(010) MgCdZnTe₃ surface (Cm, #8), 4.5 Å slab | HISS+SOC | valence band maximum below the vacuum level 6.24 eV
(001) KNaZnSe₂ surface (C2/c, #15), 8.1 Å slab | r²SCAN+D3(BJ) | valence band maximum below the vacuum level 4.83 eV
WMo₃Se₄Te₄, neutral V_Te center (site 2 of 4) in a sheet, supercell of 72 atoms | DFT (PBEsol) (remark: doubtful) | valence band maximum below the vacuum level 5.47 eV
SrIn₂SnO₆, film with its surfaces parallel to the (11-20) planes, ≈11-Å-thick layer with the outermost O substituted by S, indices in the ordered crystal's lattice basis | r2SCAN meta-GGA | valence band maximum below the vacuum level 6.75 eV